DFT results

compound; space group; case; functional; result; observed
Sb6O13; Cm; -; PBE; formation energy -1.26 eV/atom; Sb6O13 (Fd-3m): formation enthalpy -2806.8 kJ/mol, or -1.5311 eV/atom (298 K)
Li3Lu5O9; Pc; -; HSE06; theoretical band gap 5.93 eV; -
BaLaCoO4; I4mm; -; r2SCAN; theoretical band gap 0.40 eV; -
Ta2Co3Ni; R-3m; -; r2SCAN; net magnetic moment μ 0.88 Bohr magnetons per atom; -
TlLuHgSe3; Cmcm; -; an optimally tuned hybrid (PBE-based); "optimally tuned short-range exact-exchange fraction 30.3 %; quadratic spread of the Wannier function used to tune the functional 2.58 Å²"; -
Cs2MgSiO4; F-43m; -; PBE; theoretical minimum direct band gap 4.14 eV; -
YGa; Cmcm; -; r2SCAN; "D_calc 5.51 g/cc; cohesive energy 4.24 eV/atom; DOS at the Fermi level 0.53 per eV per atom"; -
VReCl6; P312; -; r2SCAN+U; theoretical band gap 1.23 eV; -
NiMn2Cl6; Pnnm; -; r2SCAN+U; D_calc 3.28 g/cc; -
beta-cobalt(II) pyroarsenate; -; double counting: following, kelvin: 600; PBEsol+DMFT at 600 K; "DMFT magnetic-ion character of the band-edge states (lesser of the two edge values, 0 if there is no gap or a broad band defines it) 0.0 %; site-averaged persistent magnetic moment μ_Co in DMFT 2.9 μB"; -
Na3YZnS4; R3m; -; r2SCAN+rVV10; "D_calc 3.08 g/cc; signed distance to the hull of all other phases (positive above) 89 meV atom⁻¹; cohesive energy 3.94 eV/atom"; -
BaFeCu5P2; P4/mmm; -; r2SCAN+rVV10; mean atomic volume 16.1 A^3/atom; -
CrHfN2; R-3m; -; r2SCAN; "shear modulus μ 173 GPa; Young's modulus 426 GPa"; -
EuBiO2Br2; P4mm; -; r2SCAN+rVV10; theoretical band gap 0.00 eV; -
TiV4O6; P-31m; -; r2SCAN+U; mean atomic volume 10.2 A^3/atom; -
CsRuSe2; C2/c; -; r2SCAN; "maximum atomic magnetic moment μ_max 1.15 μB; Js 0.00 T; energetic preference for ferromagnetism over the lowest-lying alternative ordering -52 meV per magnetic atom"; -
CaSnF6; R-3; -; PBE; formation energy -3.06 eV/atom; -
SrAlPbH; P3m1; -; r2SCANh; mean atomic volume 22.9 A^3/atom; -
Ba3MnSbF5; P4/nmm; -; PBEsol; "maximum atomic magnetic moment μ_max 3.60 μB; Js 0.00 T"; -
Pb2PdCl6; P-1; -; r2SCAN+rVV10; formation energy -1.17 eV/atom; -
Na2Tl10O5Cl2; P2/m; -; r2SCAN+rVV10; "D_calc 8.39 g/cc; signed distance to the hull of all other phases (positive above) 51 meV atom⁻¹; cohesive energy 3.18 eV/atom"; -
LuIr2B2; Fddd; -; PBEsol, at 300 K with vibrations; finite-temperature volume V at 300 K (DFT-PBEsol, vibrations included) 14.18 A^3/atom; -
lutetium orthotantalate (LuTaO4); I41/a; -; r2SCAN; "D_calc 9.80 g/cc; signed distance to the hull of all other phases (positive above) 14 meV atom⁻¹; cohesive energy 7.45 eV/atom"; LuTaO4 (phase not stated): density 9.75 g/cm³
GaI2Br; P21/c; -; r2SCAN+D4; mean atomic volume 39.0 A^3/atom; -
FeO; P42/mmc; -; r2SCAN+U; "D_calc 4.90 g/cc; signed distance to the hull of all other phases (positive above) 65 meV atom⁻¹"; FeO (wustite, Fm-3m): density 5.956 g/cm³ (from cell volume)
LiTiP2Se6; C2; -; r2SCAN+rVV10; net magnetic moment μ 0.00 Bohr magnetons per atom; -
CsFeNiSb2; Pmma; -; r2SCAN; formation energy -0.22 eV/atom; -
cubic MoC; Fm-3m; -; r2SCAN; bulk modulus 349 GPa; -
TmVTeO6; P-421m; -; r2SCAN+rVV10; "shear modulus μ 32 GPa; Young's modulus 86 GPa"; -
disodium triselenide (Na2Se3); Cmc21; -; r2SCAN+rVV10; bulk modulus 26 GPa; -
TaFeP; F-43m; -; r2SCAN; formation energy -0.56 eV/atom; -
vanadium(IV) oxide (VO2); P21/c; -; r2SCAN+U; formation energy -2.45 eV/atom; formation enthalpy -172 kcal/mol (298 K)